DFT results

Crystal, Space group, Case, Method, Result
Co4ZrTiSi4, "Pmmn, orthorhombic", 2:2 superlattice, r2SCAN, density 6.258 g/cm³; mean distance to the nearest neighbour 2.327 Å; lattice constant a 3.675 Å; lattice constant b 9.580 Å; lattice constant c 7.343 Å; mean distance from Zr to its 16 nearest neighbours 2.941 Å
ScSe2, "P4/nmm, tetragonal", -, r2SCAN, density 5.500 g/cm³; mean distance to the nearest neighbour 2.791 Å; lattice constant a 3.937 Å; lattice constant c 7.905 Å; mean distance from Sc to its 9 nearest neighbours 2.895 Å